First-principles data

(130) orthorhombic Nb₃SiN surface (Cmcm) by DFT-r2SCAN -> work function 4.01 eV
trigonal SrMg₂P₂ (P-3m1) by DFT-HSE06 -> E_f -1.09 eV atom⁻¹